Simulation summary

formula; symmetry; case; functional; density of states within about 0.4 eV of the Fermi level [states/eV per atom]
Cu₇Ni; P2/m; -; vdW-DF-C09; 0.440
WPO₅; C2/c; N dopant on an O site (N_O) (site 1 of 3), substituted fraction x = 1/20; HSE06 hybrid DFT; 0.224